Computed values

RPBE gives the (11-20) surface of Ru-Rh compound RuRh in P-6m2 (slab thickness = 4.0 Å) (remark: doubtful: it includes the strain energy of another functional's geometry) a surface energy of 2.58 J/m².